{"formula": "gas-phase dissociative ionization e⁻ + ZnCpMe → ZnMe⁺ + Cp + 2 e⁻", "xc": "r²SCAN-D4//ωB97X-D3(BJ)", "remark": "not checked against measurements", "thermochemical threshold E_th(0 K) [eV]": 10.37}
{"formula": "H⁺ + OF⁻ ion-pair channel of gas-phase HOF under electron impact", "xc": "PBE0-D3(BJ)//ωB97X-D3(BJ)", "remark": "not checked against measurements", "thermochemical threshold E_th(0 K) [eV]": 15.62}
{"formula": "gas-phase DEA pathway of CF3OCF3 with CF3O⁻ as the ionic fragment and CF3 as the neutral fragment", "case": "parent molecule: bis(trifluoromethyl) ether", "xc": "CCSD(T)//ωB97X-D3(BJ)", "remark": "not checked against measurements", "thermochemical threshold E_th(0 K) [eV]": 0.10}
{"formula": "gas-phase DEA reaction SbH2(SH) + e⁻ → SbH(SH) + H⁻", "xc": "ωB97M-V//ωB97X-D3(BJ)", "remark": "not checked against measurements", "thermochemical threshold E_th(0 K) [eV]": 1.88}
{"formula": "gas-phase dissociative ionization e⁻ + In(NMe2) → In + NMe2⁺ + 2 e⁻", "xc": "B2GP-PLYP-D3(BJ)//ωB97X-D3(BJ)", "remark": "not checked against measurements; a ground state's spin is unsure; the ion is taken intact, though it has a lower isomer", "thermochemical threshold E_th(0 K) [eV]": 11.37}
{"formula": "gas-phase ion-pair formation e⁻ + SiEt2Cl → SiEt2⁺ + Cl⁻ + e⁻", "xc": "PBE0-D3(BJ)//ωB97X-D3(BJ)", "remark": "not checked against measurements", "thermochemical threshold E_th(0 K) [eV]": 7.77}
{"formula": "electron-impact ion-pair formation from gas-phase Pt(C2H4)(CO)2 producing Pt(C2H4)(CO)⁻ and CO⁺", "xc": "PBE0-D3(BJ)//ωB97X-D3(BJ)", "remark": "not checked against measurements", "thermochemical threshold E_th(0 K) [eV]": 14.70}
{"formula": "gas-phase DEA pathway of FeCl2(CO) with FeCl2⁻ as the ionic fragment and CO as the neutral fragment", "xc": "PBE0-D3(BJ)//ωB97X-D3(BJ)", "remark": "not checked against measurements", "thermochemical threshold E_th(0 K) [eV]": -1.34}